First-principles data

Calculations on Ca2As2O7 (space group C2) with r²SCAN+rVV10 yield a B_0 of 90 GPa. Calculations on the (100) surface of LaAcCoAlO6 (space group P42/mmc) (no spin) with r2SCAN yield a surface energy of 1.69 J m-2. Calculations on the (100) surface of Mg3Mn2Ti5N10 (space group P21/m) with r2SCAN yield a ΔE_H* (r2SCAN) of -0.03 eV, a DFT-r2SCAN OH adsorption energy of -0.02 eV and a ΔE(H*) − ΔE(OH*) computed with r2SCAN of -0.01 eV. With r2SCAN, we obtain for InAlO3 (space group R3c) a volume of 10.2 Å^3/atom.